According to harmonic transition-state theory on rev-vdW-DF2, the surface reaction CH$_3$C_ads → CH$_3$_ads + C$_{ads}$ over Ru(0001) (remark: this method missed its lab check on barriers; a stray imaginary mode, so a lower structure may lie near) has a log10(k$_1$/s⁻¹), forward step, T = 200 °C of -1.9, a log10(k$_1$/s⁻¹), forward step, T = 300 °C of 0.7, a log10(k$_1$/s⁻¹), forward step, T = 400 °C of 2.5 and a common logarithm of the rate constant of the back reaction in s⁻¹ per site, at 300 °C and unit coverages of 3.1.
At the harmonic transition-state theory on RPBE//rev-vdW-DF2 level, the reaction of adsorbed NH with adsorbed O to form adsorbed OH and adsorbed N on molybdenum (111) shows a log10 of the forward reaction rate per site in s⁻¹ at unit coverages and 200 °C of 9.4, a log10 of the forward reaction rate per site in s⁻¹ at unit coverages and 300 °C of 10.0, a log10 of the forward reaction rate per site in s⁻¹ at unit coverages and 400 °C of 10.4 and a common logarithm of the rate constant of the back reaction in s⁻¹ per site, at 300 °C and unit coverages of 9.6.